DFT results

- BaMg2O3 (space group Immm), (100) surface, 5.3 Å film: GGA-PBEsol computed bandgap energy 1.92 eV
- Ni4PtHf (space group F-43m, cubic), neutral Hf vacancy, vs. pure elements, 24 atoms/cell: r²SCAN energy of formation 6.20 eV
- Hf3N4 (hafnium(IV) nitride) (space group R-3m, rhombohedral), (11-20) facet, 5.1 Å thin film: r2SCAN+D3(BJ) E_vac − E_CBM 2.47 eV
- MoW2SiC4 (space group P3m1, trigonal): LDA DOS near EF (about ±0.4 eV) 0.520 states/eV per atom
- (110)-oriented Ru3Ti5 surface (space group P4/mmm, tetragonal), 4.3 Å thin film: HSE work function φ 4.25 eV
- (010)-oriented Co2Mn surface (space group Cmcm, orthorhombic), 6.3 Å thin film: PBEsol+SOC work function φ 5.16 eV
- RhNb2 (space group I4/mcm, tetragonal): GGA-PBEsol volume 16.7 Å³ per atom
- ZnYPS (space group R-3m, rhombohedral): HSE06+D3 computed direct band gap 1.994 eV, hole effective mass (harmonic mean over directions) 0.406 m_0
- (010)-oriented HfCu2S3 surface (space group P21/m, monoclinic), 5.5 Å thin film: r2SCAN+D3(BJ) surface energy 0.93 J/m²
- CoRuMoTi3 (space group P4mm, tetragonal), neutral Co-on-Ru antisite defect, vs. pure elements, 24 atoms/cell: GGA-PBEsol energy of formation 0.68 eV
- SnGe11Si2 (space group Cm, monoclinic), neutral Ge vacancy (site 9 of 11), vs. pure elements, 42 atoms/cell: LDA (remark: doubtful: it includes the strain energy of another functional's geometry) energy of formation 2.42 eV
- MgZr4Se8 (space group C2/m), Te substituting for Se (site 1 of 3), 1 in 16: GGA-PBEsol DOS near EF (about ±0.4 eV) 0.376 states/eV per atom
- Ga2Al4N5As (space group Cm), S substituting for N (site 2 of 5), 1 in 10: r2SCAN+D3(BJ) energy of substitution 1.22 eV
- Al2InP2As (space group P63mc, hexagonal), S incorporated on the As sublattice, substitution level 1/8: PET-OMat-S (machine-learned potential) energy of substitution -0.74 eV
- Pd3AgTe (space group P21/m), (010) surface, 4.7 Å film: GGA-PBEsol surface energy 0.95 J/m²
- CoSO4 (space group Pnma), F substituting for O (3-fold site), 1 in 32: r²SCAN (remark: not the ground state) lattice parameter a 8.661 angstrom, b lattice parameter 6.718 angstrom, lattice constant c 4.757 angstrom, avg. dopant–NN distance 1.646 angstrom, volume change per atom 1.653 %
- Ba2N2Cl (space group C2/c): GGA-PBEsol DOS near EF (about ±0.4 eV) 0.389 states/eV per atom
- ordered Ba0.25Sr0.75PtTe (space group C2/m, monoclinic): GGA-PBEsol G_Hill 27.63 GPa, E_VRH 72.86 GPa, ω_max(Γ) of the simulation cell 175.6 cm^-1, ΔH_mix relative to BaPtTe (P63/mmc) and SrPtTe (P63/mmc) 3.780 meV atom⁻¹, ν_VRH 0.319, polycrystalline longitudinal elastic wave velocity vl 3.419 km s⁻¹
- (010)-oriented AlIn2F6 surface (space group C2/m, monoclinic), 7.2 Å thin film: r2SCAN+D4 (remark: doubtful) work function φ 5.56 eV
- Zn2CdBeS4 (space group Cm, monoclinic), N incorporated on the S sublattice (site 2 of 8), doped with 6.25% nitrogen: r²SCAN computed widest band gap in the vicinity of the Fermi level 2.322 eV, computed ε(lowest unoccupied) − ε(highest occupied) 0.000 eV
- A15 niobium-germanium, Na incorporated on the Nb sublattice, substitution level 1/24: LDA (remark: doubtful: it includes the strain energy of another functional's geometry) energy of substitution 2.04 eV
- SrHfPt (space group P4/nmm), (100) surface, 9.3 Å film: HSE DOS near EF (about ±0.2 eV) 0.879 states/eV per atom
- Ru6TaHf5 (space group Immm, orthorhombic): r2SCAN+SOC (remark: doubtful: it includes the strain energy of another functional's geometry) formation energy from the elements -0.79 eV per atom
- (010)-oriented TiWHf2O8 surface (space group Imm2, orthorhombic), 10.1 Å thin film: r²SCAN (remark: doubtful) electron spin polarization in an energy window around EF 92.49 %, maximum site-projected spin moment 0.555 μB